Calculated properties

the surface reaction CCH2CH2CCCH2CHC* + O* ⟶ CCH2CH2CCCHCHC* + OH* on the Ru(0001) slab was studied in optB88-vdW//rev-vdW-DF2 (remark: the same calculation in rev-vdW-DF2 missed its lab check), where its ΔE‡ from the separately adsorbed reactants equals 1.62 eV.